gaseous Zr(SMe)4⁺, doublet, cation of: tetrakis(methanethiolato)zirconium
functional: ωB97X-D3(BJ)
shortest Zr–S bond length (central atom to ligand): 2.348 Å
max. central atom-ligand distance d(Zr-S): 2.489 Å
minimum S-Zr-S angle: 70 degrees
largest S–Zr–S bond angle: 127 degrees

gaseous Zr(SMe)4⁻, doublet, anion of: tetrakis(methanethiolato)zirconium
functional: ωB97X-D3(BJ)
shortest Zr–S bond length (central atom to ligand): 2.457 Å
max. central atom-ligand distance d(Zr-S): 2.481 Å
minimum S-Zr-S angle: 100 degrees
largest S–Zr–S bond angle: 115 degrees